We ran r²SCAN+rVV10 on the etch step ClF3(g) → ClF2 (on a further N) + F (on the site's own Si), with none of the surface's bonds parted (the first reaction of ClF3 near the Si-N back bond of (*N)SiF3; once the site has reacted with 2 HF) on amorphous Si3N4 with 4.3 F and 4.3 NH per nm² (at a site with one Si that starts bonded to F at 1.57, F at 1.58, F at 1.58 and N at 1.67 Å, 1.16 nm² cell) (remark: one patch of a glass that a learned potential made; one site of one small amorphous model; the surface is metastable, as it has a lower form) and found that its zero-point correction to the activation barrier (from the adsorbed state) is 0.00 eV, its zero-point correction to the transition-state energy (relative to the separated reactants) is 0.02 eV and its zero-point correction to the adsorption energy before reaction is 0.02 eV.

We ran r²SCAN+rVV10 on the reaction N-H* + MgCp2 → N-Mg(C5H5)* + CpH (first ligand exchange) on TiN(111) capped by a complete NH layer occupying the next N layer's sites (surface supercell of 0.93 nm²) and found that its zero-point correction to the activation barrier (from an intermediate) is -0.11 eV, its zero-point correction to the transition-state energy (relative to the separated reactants) is -0.03 eV, its zero-point correction to the adsorption energy before reaction is 0.01 eV and its zero-point correction to the reaction energy (from the separated reactants to the separated products) is 0.00 eV.

We ran r²SCAN+rVV10 on the reaction SiH2Cl* + H* → SiH2* + HCl(g) (elimination from an adsorbed fragment; the group's Cl leaves with the other site's H) at the two atoms of one dimer (Ge-SiH2Cl and Ge-H) on 2×1-reconstructed Ge(001), otherwise H-terminated (surface supercell of 2.56 nm²) and found that its zero-point correction to the activation barrier (from the start of the path) is -0.07 eV.

We ran r²SCAN+rVV10 on the reaction H2O(g) + H* → OH* + H2(g) (exchange with a surface group; the molecule's H atom bonds to the surface group's H atom, and the rest of the molecule stays on the surface) at a surface In atom on H-covered InN(0001) (H on three top atoms in four, 1.30 nm² cell) and found that its zero-point correction to the activation barrier (from the adsorbed state) is -0.10 eV, its zero-point correction to the transition-state energy (relative to the separated reactants) is 0.00 eV, its zero-point correction to the adsorption energy before reaction is 0.10 eV and its zero-point correction to the reaction energy (from the separated reactants to the separated products) is -0.10 eV.

When the etch step (*O)SiF2(CH3) + HF(g) + NH3(g) → *OH + NH3(g) + SiF3(CH3)(g) (HF breaking the last Si-O back bond, with NH3 as the proton's relay) on α-cristobalite SiO2(101) with 4.9 single silanols per nm² (1.63 nm² cell) is calculated with r²SCAN+rVV10 (remark: a proton is already shared or passed in the adsorbed state; the saddle covers only a later part of the step), the zero-point correction to the activation barrier (from the adsorbed state) is -0.04 eV.

When the reaction GeH2C4H9* → GeH3* + CH2C(CH3)2(g) (β-hydride elimination; the group's β H atom goes to the Ge atom that bore the alkyl) at the two atoms of one dimer (Ge-GeH2C4H9 and Ge-H) on otherwise H-covered Si(001)-2×1, with its top layer of Ge (2.36 nm² cell) is calculated with r²SCAN+rVV10, the zero-point correction to the activation barrier is -0.20 eV and the zero-point correction to the reaction energy (to the separated products) is -0.20 eV.

We ran r²SCAN+rVV10 on the reaction O-TiF3* + H2O → O-TiF2(OH)* + HF (co-reactant's ligand exchange; following O-H* + TiF4 → O-TiF3* + HF; the grafted Ti is bonded to one O and one OH of the surface) on hydroxylated anatase TiO2(001), with 4.7 terminal OH per nm² (1.28 nm² cell) and found that its zero-point correction to the activation barrier (from the adsorbed state) is -0.06 eV, its zero-point correction to the transition-state energy (relative to the separated reactants) is 0.05 eV, its zero-point correction to the adsorption energy before reaction is 0.11 eV and its zero-point correction to the reaction energy (from the separated reactants to the separated products) is -0.01 eV.

We ran r²SCAN+rVV10 on the etch step (*O)2(*SiCl)SiCl + Cl(g) → (*O)2SiCl2 + *SiCl• (Cl• breaking the Si-Si dimer bond; O inserted in two of its back bonds) on Si(100)-(2×1), with one Cl on each dimer atom (1.18 nm² cell) and found that its zero-point correction to the activation barrier (from the adsorbed state) is -0.02 eV.

When the reaction O-SnCl3* + H2O → O-SnCl2(OH)* + HCl (co-reactant's ligand exchange; following O-H* + SnCl4 → O-SnCl3* + HCl; the grafted Sn is bonded to one O and two OH of the surface) on hydroxylated (010) surface of β-Ga2O3 with terminal and bridging OH densities of 5.8 and 5.8 nm⁻², respectively (surface supercell of 1.37 nm²) is calculated with r²SCAN+rVV10 (remark: the saddle covers only part of the step), the zero-point correction to the activation barrier (from the adsorbed state) is -0.04 eV and the zero-point correction to the transition-state energy (relative to the separated reactants) is 0.10 eV.

We ran r²SCAN+rVV10 on the reaction O-H* + SiH4 → O-SiH3* + H2 (first ligand exchange) on hydroxylated HfO2(-111) of the monoclinic phase, with 2.3 terminal and 2.3 bridging OH groups per nm² (simulation cell of area 1.31 nm²) (remark: the saddle may be that of another motion) and found that its zero-point correction to the activation barrier (from the adsorbed state) is -0.02 eV and its zero-point correction to the transition-state energy (relative to the separated reactants) is 0.10 eV.

We ran r²SCAN+rVV10 on the reaction AlMe2* → AlMe* + Me* (further dissociation; following AlMe3 → AlMe2* + Me*; the grafted Al is bonded to two O and one Zn of the surface) on bare (10-10)-oriented wurtzite ZnO substrate (surface supercell of 1.34 nm²) and found that its zero-point correction to the activation barrier is -0.02 eV and its zero-point correction to the reaction energy is 0.00 eV.

We ran r²SCAN+rVV10 on the reaction O-H* + O-Ta(NMe2)4* → (O)2Ta(NMe2)3* + HNMe2 (later ligand exchange; following O-H* + Ta(NMe2)5 → O-Ta(NMe2)4* + HNMe2; the grafted Ta is bonded to one O of the surface) on hydroxylated α-Al2O3(0001) surface with 15.3 nm⁻² of bridging OH (simulation cell of area 1.37 nm²) and found that its zero-point correction to the activation barrier is -0.10 eV and its zero-point correction to the reaction energy (to the separated products) is 0.03 eV.